LDA predicts that antipolar orthorhombic (Pbca) ZrO2 with N on 3.12% of the anion sites and compensating vacancies on 1.56% of the O sites (clamped to the polar phase's (111) plane at +2% biaxial strain, in its own lowest orientation, Zr32O61N2 cell) (remark: not checked against measurements) has an energy relative to the polar o-phase (Pca2_1) film of -4.1 meV per formula unit.
HSE06 on r²SCAN+rVV10 geometries predicts that the P21/c monoclinic phase of HfO2 with Y dopants at 6.25% of cation sites and charge-neutralizing O vacancies at 1.56% of sites (on a (001) polar-phase template at +3% epitaxial strain, in its own energetically favored orientation, one Hf30Y2O63 quasirandom configuration) (remark: not checked against measurements) has an energy relative to the polar o-phase (Pca2_1) film of -113.6 meV per formula unit.
r²SCAN+rVV10 predicts that Er-doped antipolar orthorhombic Pbca Hf0.5Zr0.5O2 with 6.25% Er on the cation sites and 1.56% charge-compensating O vacancies on the O sites (on a (001) polar-phase template at -2% epitaxial strain, in its own energetically favored orientation, one Hf15Zr15Er2O63 quasirandom configuration) (remark: not checked against measurements) has an energy relative to the polar o-phase (Pca2_1) film of -44.1 meV per formula unit.
HSE06 on r²SCAN+rVV10 geometries gives the P21/c monoclinic phase of HfO2 with Be dopants at 3.12% of cation sites and charge-neutralizing O vacancies at 1.56% of sites (on a (001) polar-phase template at -2% epitaxial strain, in its own energetically favored orientation, one Hf31BeO63 quasirandom configuration) (remark: not checked against measurements) an energy relative to the polar o-phase (Pca2_1) film of -70.6 meV per formula unit.
PBEsol predicts that the P21/c monoclinic phase of HfO2 with Mg dopants at 6.25% of cation sites and charge-neutralizing O vacancies at 3.12% of sites (on a (111) polar-phase template at 0% epitaxial strain, in its own energetically favored orientation, one Hf30Mg2O62 quasirandom configuration) (remark: not checked against measurements; the monoclinic phase is strongly distorted) has an energy relative to the polar o-phase (Pca2_1) film of 26.4 meV per formula unit.
r²SCAN+rVV10 gives tetragonal HfO2:Al,Nb (P42/nmc, 6.25% Al and 6.25% Nb relative to all cations) (on a (001) polar-phase template at -2% epitaxial strain, in its own energetically favored orientation, one Hf28Al2Nb2O64 quasirandom configuration) (remark: this method missed its lab check; the tetragonal cell is distorted, and is tetragonal only on average) an energy relative to the polar o-phase (Pca2_1) film of 28.5 meV per formula unit.
LDA predicts that Ca-doped antipolar orthorhombic Pbca HfO2 with 6.25% Ca on the cation sites and 3.12% charge-compensating O vacancies on the O sites (on a (111) polar-phase template at 0% epitaxial strain, in its own energetically favored orientation, one Hf30Ca2O62 quasirandom configuration) (remark: not checked against measurements) has an energy relative to the polar o-phase (Pca2_1) film of -18.4 meV per formula unit.
HSE06 on r²SCAN+rVV10 geometries gives antipolar orthorhombic (Pbca) HfO2 with Ba on 6.25% of the cation sites and compensating vacancies on 3.12% of the O sites (clamped to the polar phase's (111) plane at -2% biaxial strain, in its own lowest orientation, one quasi-random Hf30Ba2O62 cell) (remark: not checked against measurements) an energy relative to the polar o-phase (Pca2_1) film of -38.3 meV per formula unit.
r²SCAN+rVV10 predicts that polar orthorhombic (Pca21) HfO2 with Ti on 6.25% of the cation sites (clamped to the polar phase's (001) plane at +1% biaxial strain, in its own lowest orientation, one quasi-random Hf30Ti2O64 cell) (remark: not checked against measurements) has an energy relative to the polar o-phase (Pca2_1) film of -5.0 meV per formula unit.
r²SCAN+rVV10 gives P42/nmc tetragonal ZrO2, Nd on 6.25% of cation sites, compensating O vacancies on 1.56% of O sites (on a (001) polar-phase template at +2% epitaxial strain, in its own energetically favored orientation, one Zr30Nd2O63 quasirandom configuration) (remark: this method missed its lab check; the tetragonal cell is distorted, and is tetragonal only on average) an energy relative to the polar o-phase (Pca2_1) film of 4.5 meV per formula unit.
HSE06 on r²SCAN+rVV10 geometries predicts that monoclinic (P21/c) HfO2 with In on 6.25% of the cation sites and compensating vacancies on 1.56% of the O sites (clamped to the polar phase's (111) plane at +2% biaxial strain, in its own lowest orientation, one quasi-random Hf30In2O63 cell) (remark: not checked against measurements) has an energy relative to the polar o-phase (Pca2_1) film of -1.0 meV per formula unit.
PBEsol gives gallium-doped Hf0.5Zr0.5O2 in the polar Pca2_1 phase, Ga on 12.5% of cation sites with compensating V_O on 3.12% of O sites (on a (001) polar-phase template at 0% epitaxial strain, in its own energetically favored orientation, one Hf14Zr14Ga4O62 quasirandom configuration) (remark: not checked against measurements) an energy relative to the polar o-phase (Pca2_1) film of 0.0 meV per formula unit.